Crystal; Space group; System; Method; Result
rock-salt InN; -; -; GGA-PBEsol; "Voigt–Reuss–Hill shear modulus 104.7 GPa; E_VRH 262.8 GPa; C11 287.6 GPa; C12 124.6 GPa; C44 123.8 GPa; frequency of the highest optical mode at Γ in the computed cell 479.0 cm^-1"
cubic Laves phase LaAl2; Fd-3m; -; PBEsol+SOC; volume per atom 22 Å^3/atom
defect chalcopyrite HgAl2Se4; -; -; PBEsol+D3; calculated smallest valence-to-conduction band gap at the same k-point 1.648 eV
TiRu; Pm-3m; lattice fixed to that of VRu; GGA-PBEsol; room-temperature resistivity 4 uOhm cm